Simulation summary

We ran HSE06+D3 on P2Se3 (P21/c) and found that its computed minimum vertical gap between the valence and conduction bands is 2.46 eV, its computed band gap in the presence of spin-orbit coupling is 2.22 eV, its ρ is 4.32 g cm⁻³ and its energy relative to competing phases is -10 meV atom⁻¹.